First-principles data

beryllium diphosphide (P2₁/c, monoclinic), at 5 GPa; mBJ (remark: doubtful); electron effective mass 0.48 m_0
YPd5Se (P4/mmm); PBEsol; average volume per atom 16.8 Å^3/atom
C8H12S4 (P-1); r2SCAN+D3(BJ) (remark: doubtful); electron effective mass 2.53 m_0
Ru₃WNbV (P4mm, tetragonal); PBEsol; density of states N(E) averaged over approximately EF ± 0.2 eV 0.977 states/eV per atom
CrIrTe (Cmcm); PBEsol+DMFT; largest long-lived d-shell local moment in the paramagnetic state 0.236 Bohr magnetons; max. d-shell μ_inst 2.004 Bohr magnetons; m*/m_band 1.248
ordered Sr₀.₇₅Ca₀.₂₅S (P4/mmm, tetragonal); DD-RSH-CAM; calculated minimum direct band gap 3.995 eV
MgCd5S5Se (P3m1); r2SCAN; average volume per atom 25.6 Å^3/atom
Nb₂Ti₄W₂Ta (C2/m, monoclinic); MACE-MPA-0 (machine-learned potential); lowest zone-centre optic mode frequency (negative when imaginary) 90.03 cm⁻¹
Co₂Fe₄Ti₇ (C2/m, monoclinic); r2SCAN (remark: doubtful); average volume per atom 14.0 Å^3/atom
RuMo2SiN2 (P4mm); PET-OMat-S (machine-learned potential); elastic stiffness c44 36.82 GPa; Hill-averaged Poisson ratio 0.345; longitudinal sound velocity vl (polycrystalline) 6.702 km/s; polycrystalline transverse sound velocity 3.257 km/s; θD from the mean sound velocity 482.7 K
V₂SnTe₃Se₃ (P3m1, trigonal); r2SCAN+D3(BJ); calculated band gap 0.00 eV
A15 RhV₃; PET-OMat-S (machine-learned potential); formation energy from the elements -0.32 eV per atom
Al₄Fe₅Ge (P4/mmm, tetragonal); PBEsol; net spin moment 0.25 μ_B/atom
Sn₄CdPbTe₆ (P2/m, monoclinic), at 6 GPa; r2SCAN; average volume per atom 28.8 Å^3/atom
Mn2IrRh2PtAl2 (P-4m2); PBEsol; calculated band gap 0.00 eV
AlBPSb (Pm, monoclinic); N12 (remark: doubtful: the k-mesh, or the interpolation on it, may be too coarse); density of states N(E) averaged over approximately EF ± 0.2 eV 0.123 states/eV per atom